Simulation summary

One Ar atom in densified glassy SiO2 (most favorable site in one cell, center to nearest glass atom 2.77 Å before insertion, shortest contact after insertion 2.89 Å for Ar–O, no thermal motion) was studied in r2SCAN+rVV10 (remark: the glass is a bond-switching model), where its atoms-in-molecules (AIM) charge on argon equals 0.00 e, its displacement of the most displaced atom of the amorphous host equals 0.14 Å and its strain energy of the glass network equals 0.05 eV.
Within PBEsol (partly with r2SCAN force constants) + T-matrix and Boltzmann transport, Al on Zn's site in wurtzite ZnO (P63mc) (charge +1, no free-carrier scattering, 1e20 defects/cm³, averaged over directions) (remark: the same calculation in r2SCAN missed its lab check on dopants that give free carriers; the defect's scattering is probably a little low) is found to have a phonon thermal conductivity k_ph at room temperature for a Casimir length of 20 nm of 9.18 W/(m·K), a phonon thermal conductivity k_ph at room temperature for a Casimir length of 100 nm of 17.4 W/(m·K) and a phonon thermal conductivity k_ph at room temperature for a Casimir length of 1000 nm of 28.6 W/(m·K).